First-principles data

DD-PBE0 predicts that one N atom replacing one O atom in a-InGaZnO<sub>4</sub> (O site with bonds of 1.90 Å to Ga, 2.13 Å to Zn, and 2.18 and 2.25 Å to In before substitution) (remark: a learned potential made the glass; not checked against measurements, and a related check on crystals missed; one site in one model) has an energy of the oxygen vacancy filling reaction with half a molecule of N<sub>2</sub> (defect charge 0 unfilled and -1 filled, Fermi level at the conduction band minimum, negative if favoured) of -0.39 eV and an energy of the oxygen vacancy filling reaction with half a molecule of N<sub>2</sub> (defect charge +2 unfilled and -1 filled, Fermi level at the conduction band minimum, negative if favoured) of -1.27 eV.
B2GP-PLYP-D3(BJ)//ωB97X-D3(BJ) gives the gas-phase dissociative electron attachment e⁻ + GeCl3(OEt) → GeCl2(OEt) + Cl⁻ (remark: not checked against measurements) a reaction threshold energy from thermochemistry at 0 K of 0.37 eV.
RPBE//rev-vdW-DF2 predicts that the reaction Ni(CH2CHCH2)(Cp)* + H* → Ni(CH2CHCH2)* + CpH* on Ni(111) (remark: the path may rise further; a lower path, on which other bonds change too, may exist; only an estimate, as no saddle converged) has an activation energy relative to the separately adsorbed reactants of 0.53 eV.
RPBE predicts that WSi2 (space group I4/mmm) (C11b structure, in biaxial tension in (110), equal strains in the plane, free along its normal) (remark: not checked against measurements; in r2SCAN an instability sets in before the peak) has an ideal biaxial tensile strength σ<sub>id</sub> (first peak in true stress) of 32.7 GPa and a biaxial ε<sub>eng</sub> at σ<sub>peak</sub> of 14 %.
HSE06 on r²SCAN geometries predicts that a Ga atom (with a share of the trapped electrons; neighbours O at 1.88, 1.93 and 1.97 Å; nearest metal Zn at 2.97 Å; 1.75 Å from the defect) at an O vacancy (charge 0; the missing O was bonded to 1 In, 1 Ga and 1 Zn; nearest metals Ga at 1.7 Å, In at 1.8 Å, Zn at 2.5 Å, Zn at 3.3 Å and Zn at 3.5 Å) in a-In–Ga–Zn–O with cation ratio In:Ga:Zn = 1:3:6 (remark: such values missed their lab check; a learned potential made the glass; the sign means little, as η is near 1) has a ⁷¹Ga NMR quadrupolar coupling parameter C_Q of 16.9 MHz and an asymmetry parameter of the nuclear quadrupole interaction of 0.92.
r²SCAN+rVV10 predicts that the reaction Si-Si + HCl → Si-Cl + H-Si of one molecule with one Si-Si bond in hydrogenated amorphous silicon carbide (a-SiC:H, 42 at.% H, Si<sub>40</sub>C<sub>44</sub>H<sub>60</sub> cell) (at one 2.28 Å bond picked for a low transition state, with the attacked Si bonded to 2 C and 2 Si, and the leaving Si to 3 C and 1 Si at angles of 103°, 112° and 117° to the bond, before the molecule comes) (remark: the glass is a bond-switching model) has a QTAIM charge of the attacked Si center of 1.65 e and a net Bader charge on the departing Si of 1.74 e.
CCSD(T)//ωB97X-D3(BJ) gives the gas-phase electron-impact dissociative ionization e + RuOF<sub>2</sub> → RuOF⁺ + F + 2e (remark: not checked against measurements; some of this molecule's thresholds have a large triples correction) a reaction threshold energy from thermochemistry at 0 K of 13.32 eV.
HSEsol gives an Al substitutional on Si (AlSi) in sinoite (Si<sub>2</sub>N<sub>2</sub>O) (lowest-energy configuration for each charge state) (remark: not checked against measurements) a relaxation volume in charge state 0 of 6.3 Å^3.
transition-state theory on ωB97M-V//r²SCAN+rVV10 gives the reaction Si2H6(g) + H* → SiH3* + SiH4(g) (exchange with a surface group; the molecule's Si atom gives one of its own H atoms to the leaving group, and takes the surface's) at a surface Si atom on H-covered pseudomorphic Si<sub>0.75</sub>Ge<sub>0.25</sub>(001)-2×1 with the in-plane lattice of Si, film strain −1.0% (2.36 nm² supercell) (remark: not checked against measurements; one random arrangement of the alloy) a log10 of the reaction rate per free site in s⁻¹ from the gas at 1 Torr and 400 °C of -8.9, a log10 of the reaction rate per free site in s⁻¹ from the gas at 1 Torr and 600 °C of -6.2, a log10 of the reaction rate per free site in s⁻¹ from the gas at 1 Torr and 800 °C of -4.5, a log10 of the reaction rate per free site in s⁻¹ from the gas at 1 Torr and 1000 °C of -3.3, a log10(k/s⁻¹) from the adsorbed state at 400 °C of -1.7 and a log10(k/s⁻¹) from the adsorbed state at 600 °C of 1.6.
r²SCAN+rVV10 gives a C dangling bond (backed by three Si) near the interface of SiO2 on the polar faces of 4H-SiC (0.8 Å into the 4H-SiC from interface 2, the C face, (000-1), of 4H-SiC against SiO2, total charge 0, reaction: C• + H2 → C-H + H) (remark: one path at one site in one model; the products have a lower arrangement; the same calculation in HSE06 missed its lab check) an activation energy of the reverse reaction of 0.15 eV and a reaction energy of -0.10 eV.
DFT-r2SCAN gives an extra Ru atom in fluorosilicate glass (SiOF) with 7% F (charge +1, mean over cells) (remark: the glass is a bond-switching model) a Bader atomic charge of Ru at the migration starting point of 0.81 e, a total magnetic moment in the initial state of migration of 3 μB, a Ru nearest-neighbor distance before migration of 2.32 Å and a host strain energy at the start of the migration path of 0.41 eV.
r²SCAN+rVV10 predicts that H2O adsorbed on Si0.5Ge0.5(100)-(2×1), with one H on each dimer atom (coverage 0.82 per nm², intact) (remark: one random arrangement of the alloy) has a net charge of the adsorbed species by Bader partitioning of -0.03 e and a change in vacuum level on adsorption of -0.06 eV.
transition-state theory on r²SCAN+rVV10 gives MoCl5 adsorbed on a full inhibitor layer of acetic acid (bound by AcOH + NH2* → C2H3O2* + NH3; 4.3 per nm²), less one molecule per cell, on non-crystalline Si<sub>3</sub>N<sub>4</sub> with 4.3 surface NH<sub>2</sub> and 4.3 surface NH per square nanometer (1.16 nm² slab cell, gas phase at 10 Pa) (remark: not checked against measurements; one patch of a glass that a learned potential made; the slab has a lower form; with estimated vibrations) a log10 of the equilibrium site occupancy (fraction of sites) by the intact molecule at 400 °C, neglecting reactions of -5.5.
r²SCAN+rVV10 gives the reaction O-H* + SiH2(NEt2)2 → O-SiH2(NEt2)* + HNEt2 (first ligand exchange) on α-cristobalite SiO2(101) with 4.9 single silanols per nm² (1.63 nm² cell) (remark: this method missed its lab check on barriers) an E<sub>a</sub> (relative to the adsorbed state) of 0.32 eV, a ΔE<sub>TS</sub> with reactants at infinite separation as reference of -0.74 eV, a reverse barrier from the adsorbed products of 0.67 eV and an overall energy barrier including desorption (largest rise from any state to a later one) of 0.41 eV.
rev-vdW-DF2 gives a 5-layer stack of MoS2 in AbA BcB CaC BcB AbA stacking (stacking listed bottom to top, anions in uppercase) (remark: not checked against measurements) an a (constrained to the monolayer lattice constant a<sub>ML</sub>) of 3.163 Å, an interlayer binding energy per unit area per interface of 22.66 meV/Å^2, a potential step (top vacuum minus bottom vacuum) of 0.0 mV and an out-of-plane 2D polarization (positive upward) of 0.000 pC/m.
DFT-r2SCAN predicts that monoclinic (P21/c) Hf0.5Zr0.5O2 with C on 3.12% of the cation sites (stress-free, one quasi-random Zr16Hf15CO64 cell) (remark: not checked against measurements) has an energy relative to the polar orthorhombic Pca2_1 phase of -57.6 meV per formula unit.
r²SCAN molecular dynamics predicts that one impact of a neutral 25 eV Ar atom on clean Mo(110) (normal incidence, impact parameters 0.87 Å to top-layer Mo and 0.84 Å to Mo at depth 2.1 Å, slab at 0 K, depth measured from the topmost host atom, positive inward) (remark: one trajectory, not a mean) has a potential energy gain after 151.4 fs of 10.02 eV and a potential energy gain after 319.4 fs of 5.90 eV.
CCSD(T)//PBE0-D3(BJ) gives the gas-phase reaction InMe2(NHtBu) → InMe2(NH2) + Me2C=CH2 (remark: not checked against measurements) a ΔrH(298 K) of 64.5 kJ mol⁻¹.
optB88-vdW//rev-vdW-DF2 predicts that NO on Ru(10-15) (remark: the same calculation in rev-vdW-DF2 missed its lab check on binding energies) has a Gibbs adsorption energy within the harmonic approximation at 200 °C and 10 Pa of -1.87 eV, a Gibbs adsorption energy within the harmonic approximation at 300 °C and 10 Pa of -1.61 eV and a Gibbs adsorption energy within the harmonic approximation at 400 °C and 10 Pa of -1.35 eV.
DFT-PBEsol gives charge-compensated Al/Gd co-doped polar orthorhombic HfO<sub>2</sub> (Pca2_1) with Al on 3.12% and Gd on 3.12% of cation sites and vacancies on 1.56% of O sites (zero stress, single Hf<sub>30</sub>AlGdO<sub>63</sub> SQS, single domain, axis 1 ∥ long axis, axis 3 ∥ P (fluorite reference)) (remark: not checked against measurements) a piezoelectric charge constant d33 of -2.2 pm/V, a piezoelectric charge constant d31 of -3.6 pm/V, a piezoelectric charge constant d32 of -1.6 pm/V, a piezoelectric charge constant d15 of -2.8 pm/V, a piezoelectric charge constant d24 of 8.9 pm/V and a d33,f piezo coefficient of a clamped thin film (c-axis direction) of -3.69 pm/V.
DFT-r2SCAN gives the Σ59 (553)[1-10] symmetric tilt grain boundary in CsCl-type IrAl (remark: not checked against measurements) a work of separation per unit area of 3.42 J/m^2.
LAK ΔSCF on r²SCAN geometries gives an In atom (with a share of the trapped electrons; neighbours O at 2.16, 2.24, 2.24, 2.29 and 2.43 Å; nearest metal Zn at 2.66 Å; 2.57 Å from the defect) at interstitial H (charge -1; as a hydroxyl; nearest metals Zn at 2.5 Å, In at 2.6 Å, Ga at 2.6 Å, Zn at 2.6 Å and Zn at 2.7 Å) in a-In–Ga–Zn–O with cation ratio In:Ga:Zn = 2:1:2 (remark: not checked against measurements; a learned potential made the glass; it may ionize in a larger cell; metals trap two of the electrons, and in HSE06 such forms are almost never as stable as charge +1; without the cell's charged background, about 0.2 eV higher per unit of positive charge) an E<sub>B</sub>(In 3d) − ⟨E<sub>B</sub>(In 3d, defect-free film)⟩ of -0.69 eV.
DFT-PBEsol gives Hf-doped SrTiO<sub>3</sub> perovskite (1 Hf replacing Ti per 4 f.u.) (fully strained (001) film on SrVO<sub>3</sub>, space group P4, axes a<sub>pc</sub> ≤ b<sub>pc</sub>, single domain, T = 0 K, fixed strain) (remark: the same calculation in r2SCAN+rVV10 missed its lab check; for one orientation of the dopants; the cell is polar, so this may be a frozen ferroelectric's response; omits the quantum motion that keeps real SrTiO3 non-polar) a large-signal out-of-plane permittivity over ±1 MV/cm of 41.6, a field-induced polarization perpendicular to the film at 1 MV/cm, for the stiffer field polarity of 3.44 μC/cm² and a volumetric energy storage density (ESD) at 1 MV/cm across the film thickness in the stiffer bias polarity of 1.69 J/cm³.
PBEsol on HSE06 geometries gives the model's 16 O atoms bonded to one Ge and one Si in the amorphous SiO2 in a stack of SiO2 on Ge(001) (remark: atoms' shifts narrowly missed their lab check; one small model of the interface) an average O 1s binding-energy shift in the initial-state approximation, referenced to the mean of the oxygen atoms inside the amorphous SiO<sub>2</sub> of 0.02 eV, an initial-state O 1s XPS shift (minimum, referenced to the average peak position inside the amorphous SiO<sub>2</sub> film) of -0.17 eV and a maximum initial-state O 1s XPS chemical shift, measured from the mean peak position inside the amorphous SiO<sub>2</sub> of 0.26 eV.
DFT-HSE06 predicts that Sm-doped m-ZrO<sub>2</sub> (P21/c), 6.25 cat% Sm, with 1.56% compensating O vacancies (fully relaxed, single Zr<sub>30</sub>Sm<sub>2</sub>O<sub>63</sub> SQS) (remark: not checked against measurements; 4f levels left out) has a computed band gap (counting any defect levels) of 5.32 eV.
ωB97X-D3(BJ) gives gaseous NiCl(NH2)⁺ (doublet, cation of: amidochloronickel) (remark: a ground state's spin is unsure) a distance between the nickel and chlorine atoms of 2.028 Å, a distance between the nickel and nitrogen atoms of 1.930 Å and a ∠Cl–Ni–N of 172 °.
non-spin-polarized r²SCAN+rVV10//rev-vdW-DF2 in VASP gives the reaction cyclo[C(CH2)CHCHCHCH]* → cyclo[C(CH)CHCHCHCH]* + H* on Ir(111) (remark: the same calculation in rev-vdW-DF2 missed its lab check; these minima needn't be the lowest) an E<sub>TS</sub> − E<sub>min</sub>, with min the local minimum just before the transition state of 1.101 eV and a transition-state energy relative to the local minimum just after it on the reaction path of 0.405 eV.
r²SCAN-D4//ωB97X-D3(BJ) predicts that the gas-phase dissociative ionization e⁻ + PHMe2 → PMe2⁺ + H + 2 e⁻ (remark: not checked against measurements) has a reaction threshold energy from thermochemistry at 0 K of 11.26 eV.
a collision-limit estimate on r²SCAN-D4//PBE0-D3(BJ) gives the gas-phase reaction Pt(PF3)3 → Pt(PF3)2 + PF3 (remark: not checked against measurements) an upper bound on log10(k∞/s⁻¹) at 200 °C of 2.4, an upper bound on log10(k∞/s⁻¹) at 300 °C of 5.2 and an upper bound on log10(k∞/s⁻¹) at 400 °C of 7.2.
DFT-r2SCAN predicts that an In atom (bonded to 6 O; 2.82 Å from the defect) at interstitial H (charge +1; as a hydroxyl; nearest metals Zn at 2.5 Å, Zn at 2.6 Å, In at 2.7 Å, In at 2.8 Å and Ga at 2.9 Å) in a-In–Ga–Zn–O with cation ratio In:Ga:Zn = 1:1:2 (remark: such values missed their lab check, which had only other elements; a learned potential made the glass; includes a lasting rearrangement of the glass) has a C_Q (e²qQ/h) of ¹¹⁵In of 189 MHz and an asymmetry parameter of the nuclear quadrupole interaction of 0.36.
RPBE predicts that a native Si interstitial (Si<sub>i</sub>) in NiSi<sub>2</sub> (space group Fm-3m) (remark: the same calculation in r2SCAN missed its lab check on diffusion in compounds; its lowest form is Si on Ni's site plus Ni interstitial; which defect holds an off-stoichiometry is unsure) has an E<sub>a</sub> of diffusion including the defect formation energy, stoichiometric compound at 300 °C of 3.85 eV.
r²SCAN+rVV10 predicts that Ru_6 on ML 1T-HfS<sub>2</sub> (energetically preferred flat adsorption geometry) (remark: the flat form isn't level) has a r<sub>min</sub>(Ru-Ru) within the cluster of 2.56 Å, a nearest-neighbor distance to a surface S atom of 2.18 Å, a q<sub>B</sub>(cluster) of 0.43 e, a cluster net spin magnetic moment from Hirshfeld analysis of 0.2 μB and a cluster adhesion energy referenced to the unrelaxed gas-phase cluster in its supported shape (positive means bound) of 12.61 eV.